First-principles data

Within r2SCAN meta-GGA, VNi4Pt (F-43m) is found to have a formation energy of -0.17 eV/atom.
Within r2SCAN meta-GGA, Li2BeGeSe4 (I-4) is found to have an electron density of states mass of 0.77 m_e, an effective density of conduction states at 300 K of 1.7e+19 per cm³, a distance to the next conduction band of 1.24 eV, a hole mass of 0.72 m_e, a hole density of states mass of 0.69 m_e and an effective density of valence states at 300 K of 1.4e+19 per cm³.
Within r2SCAN+rVV10, ordered NaGa0.5Al0.5Te2 (I-4) is found to have an electron effective mass of 1.00 m_e.
InAsO3 (Pnma) was studied in HSE06 hybrid DFT, where its calculated band gap equals 3.33 eV.